Computed values

With r²SCAN+D3(BJ), we obtain for Al2Ga2TeSe2S (Pm) a ρ of 4.129 g/cm3, an average nearest-neighbor distance of 2.424 angstrom, a unit cell dimension a of 6.542 angstrom, a lattice constant b of 3.789 angstrom, a cell parameter along the c axis of 8.596 angstrom and a conventional unit cell angle β of 105.3 deg.